{"formula": "clean Ge(001)-2×1", "case": "reaction H2S(g) → SH* + H* (dissociative adsorption) at neighbouring atoms of two dimers in one row (bare Ge and bare Ge), 2.56 nm² cell", "xc": "HSE06-D3(BJ)//r2SCAN+rVV10", "remark": "r2SCAN+rVV10 missed its lab check on barriers", "activation energy from the adsorbed state [eV]": 0.33, "E_TS relative to separated reactants [eV]": -0.51, "ΔE‡_rev [eV]": 0.98}
{"formula": "Si(100)-(2×1), with one OH and one H on each dimer, and every OH on the same side of the row", "case": "reaction O-H* + Ta(NMe2)5 → O-Ta(NMe2)4* + HNMe2 (first ligand exchange), 1.18 nm² cell", "xc": "r2SCAN+rVV10", "remark": "this method missed its lab check on barriers", "activation energy from the adsorbed state [eV]": 0.05, "TS energy relative to isolated reactants [eV]": -0.94, "reverse barrier from the adsorbed products [eV]": 1.45, "overall energy barrier including desorption (largest rise from any state to a subsequent one) [eV]": 1.04}
{"formula": "bare (0001) surface of α-quartz SiO2, capped by siloxane (Si–O–Si) bridges", "case": "etch step (*O)3SiF + HF(g) + HF(g) → (*O)2SiF2 + *OH + HF(g) (HF breaking the Si-O back bond, with a second HF as the proton's relay; once the site has reacted with 1 HF), 1.44 nm² cell", "xc": "HSE06-D3(BJ)//r2SCAN+rVV10 with a ωB97M-V cluster correction", "remark": "r2SCAN+rVV10 missed its lab check on barriers", "activation energy from the adsorbed state [eV]": 0.90, "TS energy relative to isolated reactants [eV]": 0.25, "reverse barrier from the adsorbed products [eV]": 0.35}
{"formula": "(0001) face of beta-Si3N4 bearing 6.0 fluorine atoms and 6.0 NH groups per square nanometer", "case": "etch step (*N)SiF3 + CH3F(g) → *N(CH3) + SiF4(g) (CH3F breaking the last Si-N back bond; once the site has reacted with 2 HF), 1.50 nm² cell", "xc": "HSE06-D3(BJ)//r2SCAN+rVV10", "remark": "r2SCAN+rVV10 missed its lab check on barriers", "activation energy from the adsorbed state [eV]": 3.44, "TS energy relative to isolated reactants [eV]": 3.09, "reverse barrier from the adsorbed products [eV]": 4.13, "overall energy barrier (largest increase from any state to a subsequent one, including desorption) [eV]": 3.44}
{"formula": "(0001) surface of α-Al2O3, hydroxylated with 15.3 bridging OH per nm²", "case": "reaction O-H* + O-Sn(OH)3* → (O)2Sn(OH)2* + H2O (condensation; following O-H* + SnCl4 → O-SnCl3* + HCl and then O-SnCl3* + H2O → O-SnCl2(OH)* + HCl and then O-SnCl2(OH)* + H2O → O-SnCl(OH)2* + HCl and then O-SnCl(OH)2* + H2O → O-Sn(OH)3* + HCl; the grafted Sn is bonded to one O and two OH of the surface), 1.37 nm² cell", "xc": "r2SCAN+rVV10", "remark": "not checked against measurements; a higher saddle may lie on the way", "energy barrier [eV]": 0.60, "reverse barrier from the adsorbed products [eV]": 0.19, "overall energy barrier including desorption (largest rise from any state to a subsequent one) [eV]": 1.56}